Calculated properties

Task: estimate the r²SCAN+rVV10 result for a loss peak (mostly the bend of OH bonded to Hf and Si) in the infrared difference spectrum (after less before, reacting groups only, field normal to the surface, 20 cm-1 line width) of the step O-HfCl3* + H2O → O-HfCl2(OH)* + HCl (earlier: HfCl4 binds at O-H and loses Cl as HCl) on α-cristobalite SiO₂(101) surface with 4.9 single silanol groups per nm² (1.6 nm² surface cell) (remark: not checked against measurements; the product may have lower forms).
Answer: infrared intensity lost (per cell, as that of one line of the same height) 130 km/mol